Computed values

r²SCAN gives an O atom (bonded to 2 In and 1 Ga; 2.90 Å from the defect) at interstitial H (charge +1; as a hydroxyl; nearest metals Zn at 2.3 Å, In at 2.7 Å, In at 2.7 Å, In at 2.8 Å and Zn at 3.0 Å) in amorphous InGaZnO4 (cooled at 3 K/ps) (remark: such values missed their lab check; a learned potential made the glass) a ¹⁷O C_Q of 4.62 MHz and an electric-field-gradient (EFG) asymmetry η of 0.87.